Computed values

According to PBEsol+SOC, AuPt4 in I4/m has a DOS within ~0.4 eV of EF of 1.186 states/eV per atom.

According to DFT (LDA), L10 PtZn has a DOS within ~0.4 eV of EF of 0.210 states/eV per atom.

According to mBEEF, MnO6Pd3 in Cmmm has a DOS within ~0.4 eV of EF of 0.331 states/eV per atom, a spin polarisation in the vicinity of the Fermi level of -3.59 % and a largest on-site spin moment of 4.292 Bohr magnetons.

At the DFT-HSE06 level, AlCu in Cmmm shows a DOS within ~0.4 eV of EF of 0.249 states/eV per atom.

At the DFT-HSE06 level, MoN6Ta5 in P-6 (remark: doubtful) shows a DOS within ~0.4 eV of EF of 0.217 states/eV per atom.

According to DFT-HSE06, CGe2Pb5 in I-42m has a DOS within ~0.4 eV of EF of 0.192 states/eV per atom.

At the DFT-PBEsol level, GeIr in P63/mmc shows a DOS within ~0.4 eV of EF of 0.381 states/eV per atom and a largest normal-mode wavenumber at the simulation cell's Brillouin-zone center of 229.1 cm-1.

According to vdW-DF-cx, ordered ZrI0.5Cl0.5Br2 in Pm has a DOS within ~0.4 eV of EF of 0.587 states/eV per atom and a largest normal-mode wavenumber at the simulation cell's Brillouin-zone center of 306.4 cm-1.

According to DFT-HSE06, InMnSn in Pmmm has a DOS within ~0.4 eV of EF of 0.403 states/eV per atom and a largest on-site spin moment of 4.268 Bohr magnetons.

According to r2SCAN+SOC, N6Ta5V in P-6 (remark: doubtful) has a DOS within ~0.4 eV of EF of 0.141 states/eV per atom.

According to MS-PBEl, CuAl2-type RhZr2 has a DOS within ~0.4 eV of EF of 1.192 states/eV per atom.

At the DFT-r2SCAN level, In2MgRh3 in P-3m1 shows a DOS within ~0.4 eV of EF of 0.254 states/eV per atom and an energy relative to the composition-weighted average of RhIn and RhMg in their Pm-3m forms of -101.8 meV per atom.

According to AM05, AsCuSe in Pnma has a DOS within ~0.4 eV of EF of 0.151 states/eV per atom.

According to DFT (LDA), TaPt2Se2S3Te in Cm has a DOS within ~0.4 eV of EF of 0.311 states/eV per atom.

At the DFT (LDA) level, ordered In2Si0.5Ge0.5STe2 in Amm2 shows a DOS within ~0.4 eV of EF of 0.414 states/eV per atom.

According to DFT-PBEsol, CdSe in P6222 has a DOS within ~0.4 eV of EF of 0.044 states/eV per atom.

At the DFT (LDA) level, HfNi2Si2 in Fmmm shows a DOS within ~0.4 eV of EF of 0.556 states/eV per atom.

According to DFT-r2SCAN, Co4Ni in I4/m has a DOS within ~0.4 eV of EF of 0.899 states/eV per atom, a spin polarisation in the vicinity of the Fermi level of -69.43 %, a largest normal-mode wavenumber at the simulation cell's Brillouin-zone center of 267.7 cm-1 and a largest on-site spin moment of 1.936 Bohr magnetons.

According to HSE12s, ordered SrNiSi0.5Ge2.5 in Amm2 has a DOS within ~0.4 eV of EF of 0.274 states/eV per atom and an energy relative to the composition-weighted average of SrNiSi3 and SrNiGe3 in their I4mm forms of 7.554 meV per atom.

According to DFT-r2SCAN, Ta2CoRu5 in I4/mmm has a DOS within ~0.4 eV of EF of 1.059 states/eV per atom, a largest normal-mode wavenumber at the simulation cell's Brillouin-zone center of 251.3 cm-1 and an energy relative to the composition-weighted average of TaCo3 and TaRu3 in their Pm-3m forms of 20.77 meV per atom.

According to HSE12s, CoCu7 in Fmmm has a DOS within ~0.4 eV of EF of 0.240 states/eV per atom and a largest on-site spin moment of 2.058 Bohr magnetons.

At the DFT-PBEsol level, CsCl-type CoTi shows a DOS within ~0.4 eV of EF of 1.138 states/eV per atom, a spin polarisation in the vicinity of the Fermi level of 12.67 % and a largest on-site spin moment of 0.786 Bohr magnetons.

According to DFT-HSE06, AlGe5Ni4Rh2 in I4/mmm has a DOS within ~0.4 eV of EF of 0.379 states/eV per atom.

At the DFT-PBEsol level, BaMg in Pmma shows a DOS within ~0.4 eV of EF of 0.990 states/eV per atom.